DFT results

We ran DFT-LDA on a neutral vacancy on the S sublattice in In2SiS (R3m) (28-atom host supercell, chemical potentials taken from the elemental phases) and found that its energy of formation is 2.26 eV. When a neutral C self-interstitial in C5Si (P3m1) (Si-rich limit, 54-atom supercell under +0.75% (0001) biaxial strain ({111} of the parent cubic lattice)) is calculated with GGA-PBEsol, the energy of formation is 4.59 eV. We ran PET-OMAD-S (machine-learned potential) on neutral antisite Se on the S sublattice in ordered HgS0.5Se0.5 (P-4m2) (32-atom host supercell, chemical potentials taken from the elemental phases) and found that its energy of formation is -0.03 eV. When neutral antisite Bi on the Ni sublattice in NiAs-type BiNi (supercell of 32 atoms, under nickel-rich conditions) is calculated with SevenNet-l3i5 (machine-learned potential), the energy of formation is 1.70 eV. When neutral antisite Pt on the Si sublattice in PtHfSi (Pnma) (24-atom host supercell, chemical potentials taken from the elemental phases) is calculated with PET-MAD-S 1.6+D3(BJ) (machine-learned potential), the energy of formation is 0.71 eV. When a neutral Sn self-interstitial in MgSnO2 (P2_1/m) (32-atom host supercell, chemical potentials taken from the elemental phases) is calculated with SevenNet-l3i5+D3(BJ) (machine-learned potential), the energy of formation is 1.53 eV. We ran MACE-MPA-0 (machine-learned potential) on a neutral vacancy on the O sublattice (3-fold site) in TaCuO3 (Cmcm) (30-atom host supercell, chemical potentials taken from the elemental phases) and found that its energy of formation is 4.21 eV. When neutral antisite Hf on the Ta sublattice (site 1 of 2) in ordered Hf0.5Zr0.5TaSi2 (Pmm2) (32-atom host supercell, chemical potentials taken from the elemental phases) is calculated with r²SCAN, the energy of formation is -0.28 eV.